Calculated properties

bixbyite indium oxide, Al at the In position (Al_In), charge +1, spin 1/2, on the In site with 6 O at a mean 2.19 Å, about C2 symmetry, nucleus: In with 6 O at 2.12 to 2.34 Å, 2.34 Å from the atom with the most spin, mean of 2 alike; PBEsol on HSE06 geometries (remark: the isotropic part lacks core polarization); isotropic ¹¹⁵In hyperfine coupling a -34.6 MHz; axial ¹¹⁵In hyperfine coupling b (A∥ = a + 2b) -1.38 MHz
InGaZnO4 (space group P2/m), Sn on In's site next to a vacancy of In, Ga and Zn ordered in rows, charge -1, spin 1/2, on the In site with 6 O at a mean 2.19 Å and the In site with 6 O at a mean 2.19 Å, about C1 symmetry, nucleus: In with 6 O at 2.09 to 2.27 Å, 2.23 Å from the atom with the most spin; PBEsol on HSE06 geometries (remark: the isotropic part lacks core polarization); isotropic ¹¹⁵In hyperfine coupling a -84.0 MHz; axial ¹¹⁵In hyperfine coupling b (A∥ = a + 2b) -1.70 MHz